Simulation summary

| Compound | System | Theory | Remark | Result |
|---|---|---|---|---|
| a-HfO2 (6.7 OH/nm²) | reaction O-H* + Hf(NEtMe)4 → O-Hf(NEtMe)3* + HNEtMe (Hf(NEtMe)4 = tetrakis(ethylmethylamido)hafnium) at a full inhibitor layer of ethanol (bound by EtOH + OH* → C2H5O* + H2O; 5.9 per nm²), 1.19 nm² supercell | rev-vdW-DF2//r2SCAN+rVV10 | not checked against measurements; a lower path may exist; from a constrained structure, not a true saddle; one patch of a glass that a learned potential made | transition-state energy relative to the separated reactants 4.80 eV; transition-state destabilization by the inhibitor (positive if raised), inhibited minus uninhibited surface at their respective best sites 6.55 eV |
| pristine TiN(100) | reaction [C2H6N]* + Ru(cymene)(chd) → [C2H6N]Ru(cymene)* + chd (Ru(cymene)(chd) = (1,3-cyclohexadiene)(p-cymene)ruthenium) at a full inhibitor layer of bis(dimethylamino)dimethylsilane (bound by SiMe2(NMe2)2 → SiC4H12N* + C2H6N*; 1.1 per nm²), 1.78 nm² supercell | optB88-vdW//r2SCAN+rVV10 | not checked against measurements; from a constrained structure, not a true saddle | transition-state energy relative to the separated reactants 1.79 eV; reaction barrier from the adsorbed state 2.81 eV |
| bare Cu(111) slab | reaction Mn(iPr-amd)2 → C16H33MnN4* + H* (by C-H scission; Mn(iPr-amd)2 = bis(N,N'-diisopropylacetamidinato)manganese), 1.48 nm² supercell | rev-vdW-DF2//r2SCAN+rVV10 | r2SCAN+rVV10 missed its lab check on barriers; crowded by its periodic images | transition-state energy relative to the separated reactants -0.75 eV |
| bare Ru(0001) slab | reaction AlH3(NMe3) → AlH2(NMe3)* + H* (AlH3(NMe3) = trihydrido(trimethylamine)aluminium) at a full inhibitor layer of (dimethylamino)trimethylsilane (bound by SiMe3(NMe2) → SiC5H14N* + ½ H2; 1.9 per nm²), less one molecule per cell,, 1.57 nm² supercell | optB88-vdW//r2SCAN+rVV10 | not checked against measurements; an unconfirmed saddle | transition-state energy relative to the separated reactants -3.44 eV; transition-state destabilization by the inhibitor (positive if raised), inhibited minus uninhibited surface at their respective best sites 0.33 eV |
| bare W(110) slab | reaction [C6H5N]H* + Ta(NMe2)5 → [C6H5N]Ta(NMe2)4* + HNMe2 (Ta(NMe2)5 = pentakis(dimethylamido)tantalum) at a full inhibitor layer of aniline (bound by aniline → C6H6N* + ½ H2; 2.7 per nm²), 1.48 nm² supercell | r2SCAN+rVV10 | not checked against measurements | transition-state energy relative to the separated reactants 0.93 eV; reaction barrier from the adsorbed state 1.96 eV; ΔE_rxn (separated reactants → adsorbed products) 0.34 eV; reaction energy between isolated reactants and isolated products 0.62 eV |
| amorphous SiO2 with 4.1 OH per nm² | reaction O-[C3H9Si]* + Y(MeCp)3 → O-Y(MeCp)2* + [C3H9Si]MeCp (Y(MeCp)3 = tris(methylcyclopentadienyl)yttrium) at a full inhibitor layer of (dimethylamino)trimethylsilane (bound by SiMe3(NMe2) + H* → SiC3H9* + C2H7N; 2.8 per nm²), less one molecule per cell,, 1.45 nm² cell | ωB97M-V//r2SCAN+rVV10 | not checked against measurements; a higher saddle may lie on the way; from a constrained structure, not a true saddle; one patch of a glass that a learned potential made; the slab has a lower form | transition-state energy relative to the separated reactants 2.41 eV; reaction barrier from the adsorbed state 3.48 eV |